Simulation summary

CuIr₅Y₃ (P3̄m1, #164) | Meep, on r2SCAN | contrast of the reticle's dense line/space pattern 94.8 % | mask ΔBF between two pitches 7.2 nm
Ag₄In₈Sr (I4/mmm, #139) | Meep, on r2SCAN | contrast of the reticle's dense line/space pattern 94.9 % | mask ΔBF between two pitches 19.5 nm